PET-OMat-S (machine-learned potential) gives tetragonal HgMgSe2 (No. 122) an atomic volume of 28.8 Å³ per atom.
DFT-PBEsol gives tetragonal AlInZr2 (No. 123) (-0.5% equibiaxial strain in (100)) a DOS near EF (about ±0.2 eV) of 0.689 states/eV per atom, a mean Fermi velocity ⟨vF⟩ of 3.997 10⁵ m/s, an energy relative to the unstrained structure of 0.549 meV/atom and a mean biaxial stress (tension positive) of -0.944 GPa.
HSEsol predicts that CrB-type scandium monosilicide (No. 63) (at p = 7.5 GPa) has a calculated band gap Eg of 0.00 eV. Experiment gives ScSi (Cmcm) at ambient pressure a band gap of 0 eV (metallic, no gap).
DFT-PBEsol predicts that BaHgBiH (P4/nmm) has a DOS near EF (about ±0.2 eV) of 0.187 states/eV per atom, an isotropic shear modulus μ (Hill approximation) of 20.10 GPa, a Hill Young's modulus EH of 51.32 GPa, an elastic constant C11 of 71.96 GPa, an elastic constant C12 of 23.92 GPa and an elastic constant C13 of 26.77 GPa.
r2SCAN+rVV10 gives tetragonal LaOSn (No. 129) (remark: doubtful) a DOS near EF (about ±0.4 eV) of 0.288 states/eV per atom.
DFT-r2SCAN gives tetragonal CaGeNiSi2 (No. 107) an atomic volume of 16.6 Å³ per atom.
DFT-HSE06 predicts that trigonal Mo4NbTi (No. 164) has a lowest zone-center optical phonon frequency (negative if imaginary) of 177.1 cm^-1.
PET-OMat-S (machine-learned potential) gives tetragonal HfNTa (No. 129) an atomic volume of 14.2 Å³ per atom.